Simulation summary

1. Cr2MnGeN (I4/mcm): r2SCAN meta-GGA bare Drude plasma energy 3.96 eV, minimum Drude plasma frequency over polarization directions 3.45 eV, lowest plasmon energy 16.58 eV, solar energy absorption of an opaque layer 47 %, luminous transmittance of a 10 nm thick film 25 %, spectral width of the hyperbolic regime 0.00 eV
2. MgZn3 (Pmmn, No. 59): r2SCAN meta-GGA bare Drude plasma energy 7.51 eV, minimum Drude plasma frequency over polarization directions 7.02 eV, lowest plasmon energy 11.96 eV, quasi-static Q_LSPR (−ε1/ε2) at 633 nm 0.63, solar energy absorption of an opaque layer 22 %, luminous transmittance of a 10 nm thick film 12 %
3. AuAlBi (P4/nmm, No. 129): r2SCAN meta-GGA bare Drude plasma energy 7.05 eV, minimum Drude plasma frequency over polarization directions 6.29 eV, lowest plasmon energy 11.47 eV, quasi-static Q_LSPR (−ε1/ε2) at 633 nm 0.58, solar energy absorption of an opaque layer 26 %, luminous transmittance of a 10 nm thick film 16 %
4. V2FeB2 (Immm, No. 71): r2SCAN meta-GGA bare Drude plasma energy 3.99 eV, minimum Drude plasma frequency over polarization directions 3.87 eV, lowest plasmon energy 23.08 eV, solar energy absorption of an opaque layer 41 %, luminous transmittance of a 10 nm thick film 21 %, spectral width of the hyperbolic regime 0.00 eV
5. BaMgAlGe2 (I-4m2): r2SCAN meta-GGA bare Drude plasma energy 3.74 eV, minimum Drude plasma frequency over polarization directions 2.97 eV, lowest plasmon energy 12.29 eV, solar energy absorption of an opaque layer 52 %, luminous transmittance of a 10 nm thick film 23 %, spectral width of the hyperbolic regime 0.00 eV
6. ScPt4Zn3 (I4/mmm, No. 139): r2SCAN meta-GGA bare Drude plasma energy 4.50 eV, minimum Drude plasma frequency over polarization directions 4.37 eV, lowest plasmon energy 12.86 eV, quasi-static Q_LSPR (−ε1/ε2) at 633 nm 0.05, solar energy absorption of an opaque layer 40 %, luminous transmittance of a 10 nm thick film 20 %
7. La2PdPtAu (P21/m, No. 11): r2SCAN meta-GGA bare Drude plasma energy 3.05 eV, minimum Drude plasma frequency over polarization directions 2.47 eV, lowest plasmon energy 10.79 eV, solar energy absorption of an opaque layer 46 %, luminous transmittance of a 10 nm thick film 30 %, spectral width of the hyperbolic regime 0.00 eV
8. MnPd2Ag (P4/mmm, No. 123): r2SCAN meta-GGA bare Drude plasma energy 4.07 eV, quasi-static Q_LSPR (−ε1/ε2) at 633 nm 0.21, solar energy absorption of an opaque layer 37 %, luminous transmittance of a 10 nm thick film 18 %, spectral width of the hyperbolic regime 0.00 eV, mean imaginary dielectric constant ε₂ due to interband transitions at wavelengths of 800 to 2500 nm 44